MgSnAsP (I212121), temperature: 600
functional: Boltzmann equation in r2SCAN
average κ_L at 600 K (BTE, r2SCAN): 6.01 W m-1 K-1
smallest principal value of the lattice thermal conductivity tensor at 600 K from the Boltzmann transport equation with r²SCAN: 5.79 W m-1 K-1
highest-to-lowest directional ratio of lattice thermal conductivity κ_l at 600 K obtained by solving the BTE with r2SCAN force constants: 1.07
mean relative phonon linewidth at 600 K (BTE, r2SCAN): 1.93 %
relative coherence contribution to the lattice thermal conductivity at 600 K (BTE, r2SCAN): 2.08 %